With DFT (LDA), we obtain for the (001) surface of Ir2Co3 (Immm) (19.4 Å film) a work function of 4.90 eV. With CHGNet 0.3.0 (machine-learned potential), we obtain for the rock-salt SSc (110) surface (film thickness 7.3 Å) a surface energy of 0.43 J/m². Calculations on the monoclinic GaInS$_{3}$ (010) surface (#8) (film thickness 5.8 Å) with PBE+D3 yield an electron affinity of 4.35 eV. With DFT-PBE, we obtain for a neutral Ag vacancy in chalcopyrite AgGaS2 (I-42d) (32-atom cell, from the pure elements) (remark: doubtful) a formation energy of 1.02 eV.